First-principles data

N-type carriers in CuCdAlTe3 (Cm) was studied in HSE06 with spin–orbit coupling, where its maximum power factor per unit relaxation time (PF/τ) for Seebeck magnitudes ≥ 100 μV/K at 300 K equals 1.7 ×10¹⁰ W/(m K² s).